Computed values

Within MS2, indium(101) in I4/mmm, tetragonal (thickness t = 12.9 Å) is found to have a density of states within about 0.2 eV of the Fermi energy of 0.477 states/eV per atom.